[harmonic free energies on RPBE//rev-vdW-DF2] Si-terminated Mo5Si3(110) with an adlayer of H atoms, surface cell area 1.01 nm² (remark: not checked against measurements; rough, and ignores reactions): θeq at 200 °C and 10 Pa H2 = 0.0 per nm², θeq at 300 °C and 10 Pa H2 = 0.0 per nm², θeq at 400 °C and 10 Pa H2 = 0.0 per nm²
[harmonic free energies on optB88-vdW//rev-vdW-DF2] H/MoSi2(110) (atomic adlayer, tetragonal substrate, Mo/Si termination), surface cell area 1.25 nm² (remark: not checked against measurements; rough, and ignores reactions): θeq at 200 °C and 10 Pa H2 = 0.0 per nm², θeq at 300 °C and 10 Pa H2 = 0.0 per nm², θeq at 400 °C and 10 Pa H2 = 0.0 per nm²
[harmonic free energies on optB88-vdW//rev-vdW-DF2] I adatom layer on the (111) face of platinum, surface cell area 1.29 nm² (remark: rough, and ignores reactions): θeq at 300 °C and 10 Pa I2 = 6.2 per nm², θeq at 400 °C and 10 Pa I2 = 5.4 per nm²
[harmonic free energies on rev-vdW-DF2] surface-bound PF3 on the (0001) facet of ruthenium, surface cell area 1.02 nm² (remark: rough, and ignores reactions): θeq at 200 °C and 10 Pa PF3 = 3.9 per nm², θeq at 300 °C and 10 Pa PF3 = 3.9 per nm², θeq at 400 °C and 10 Pa PF3 = 3.9 per nm²